ZnGaInO4, primary O recoil, layered, Ga/Zn-ordered structure, axes b < a < c, bonded to 3 In and 1 Zn, 182-atom cell at 0 K, kicked about 3° off [010], 43° from pointing at a bonded neighbour, on a line that passes 0.2 Å from the O atom 3.3 Å ahead, one trajectory after a recoil of 14.3 eV by HSE06 on r2SCAN geometries (remark: not checked against measurements; may depend on the k-points and the cell's size) -> stored defect energy after relaxation 6.33 eV